At the r2SCAN+rVV10 level, the band of the Si-O stretch of OH bonded to Si (mixed with the bend of OH bonded to Si; motion of the slab's own bonds; 5 modes per cell) at the reacting site after the step Hf-O-H* + AlMe3 → Hf-O-AlMe2* + CH4 (earlier: HfCl4 binds at O-H and loses Cl as HCl, then H2O replaces the grafted group's Cl with OH, releasing HCl (three times)) on α-cristobalite SiO2(101) slab bearing 4.9 single silanols (≡Si-OH) per square nanometer of surface (1.6 nm² surface cell) (remark: such values missed their lab check in r2SCAN+rVV10; the product may have lower forms) shows a harmonic wavenumber (intensity-weighted mean) of 943 cm-1 and a harmonic wavenumber with D in place of H of 913 cm-1.

At the r2SCAN+rVV10 level, the band of the O-H stretch of hydrogen-bonded OH bonded to Si (the higher in wavenumber of 2 such; 2 modes per cell) at the reacting site after the step O-H* + Hf(NMe2)4 → O-Hf(NMe2)3* + HNMe2 on β-Si3N4(0001) with 6.0 OH and 6.0 NH per nm² (1.5 nm² cell) (remark: such values missed their lab check in r2SCAN+rVV10; the product may have lower forms) shows a harmonic wavenumber (intensity-weighted mean) of 3522 cm-1 and a harmonic wavenumber with D in place of H of 2563 cm-1.

According to RPBE at r2SCAN's lattice, a vacancy of O next to interstitial H in HfO2 in Pca21 (charge -1, at a 4-fold site of O, C1 symmetry, local vibrational mode: the highest of 3) has a harmonic wavenumber of 1669 cm-1.

According to r2SCAN+rVV10, a gain peak (mostly the rock of CH3 bonded to O) in the infrared difference spectrum (after less before, reacting groups only, field normal to the surface, 20 cm-1 line width) of the step Si-H* + SiPh(OMe)3 → Si-SiPh(OMe)2* + MeOH on hydrogen-terminated silicon (100)-(2×1) with one hydrogen atom at each end of every dimer (1.2 nm² surface cell) (remark: the product may have lower forms) has a harmonic wavenumber of 1198 cm-1.